Simulation summary

Q: What does DFT (r2SCAN) give for O1-lithium titanium disulfide?
A: The formation energy per atom is -1.63 eV per atom.

Q: What does DFT (r2SCAN) give for La2S3 (Pnma)?
A: The formation energy per atom is -2.52 eV per atom.
Experiment gives La2S3 (Pnma) a formation enthalpy of -1287 kJ/mol, or -2.668 eV/atom (orthorhombic).